lead manganese oxide (Pb2MnO3) in Immm by DFT-HSE06 (remark: not the ground state) → calculated E_g 0.00 eV
CsBeBr3 in Cmc21 by evGW0@PBEsol → calculated E_g 7.11 eV
CuGe2As3 in Cc, on the lattice of CuSn2As3 by DFT-PBEsol → calculated E_g 0.00 eV
nickel germanide (NiGe) in P63/mmc by MS2 → calculated E_g 0.00 eV
cesium yttrium telluride (CsYTe2) in R3m, on the lattice of CsBiTe2 by M05 → calculated E_g 3.17 eV
Li7O2Cl3 in I4/mmm, at 6 GPa by rSCAN → calculated E_g 6.06 eV
sodium uranium oxide (Na3UO4) in I4/mmm by DFT-r2SCAN → calculated E_g 1.24 eV
Hf3Te in Pm-3m by r2SCAN+SOC → calculated E_g 0.00 eV
ordered Cd0.4Zn0.6S0.2Se0.8 in R3m, -1.5% biaxial strain in the (11-20) plane by HISS → calculated E_g 2.31 eV
Al3P2As in Imm2 by DFT-HSE06 → calculated E_g 2.17 eV
intermetallic Y3Au2Ga in P4/mmm, -0.75% uniaxial strain along [100] by DFT-r2SCAN → calculated E_g 0.00 eV
potassium bismuth tungsten oxide (KBiW2O8) in I-4 by DD-r2SCANH+SOC → calculated E_g 4.55 eV